{"compound": "barium tritelluride (BaTe3)", "space_group": "#113", "system": "+2.4% [100] uniaxial strain, lateral dimensions fixed", "method": "r²SCAN", "calculated min. direct gap [eV]": 0.966}